DFT results

## c-In2O3, point defect Tc_In, at the In site with 6 O neighbors (average distance 2.19 Å), spin moment 1 μB in the +3 charge state and 2 μB in the +2 charge state
DFT-r2SCAN results
mass-weighted displacement ΔQ between the charge states (+3/+2): 2.07 amu^½ Å
largest displacement of an atom between the charge states (+3/+2): 0.17 Å

## gas-phase metathesis of Ta(CH3)3Cl2 with SiH3N(CH3)2 to form Ta(N(CH3)2)(CH3)2Cl2 and SiH3CH3
transition-state theory with Eckart tunneling on ωB97M-V//ωB97X-D3(BJ) results
remark: not checked against measurements
log10 of the reaction probability per collision (100 °C, high-pressure limit): -20.5
log10 of the reaction probability per collision (200 °C, high-pressure limit): -17.9
log10 of the reaction probability per collision (300 °C, high-pressure limit): -16.1
log10 of the reaction probability per collision (400 °C, high-pressure limit): -14.8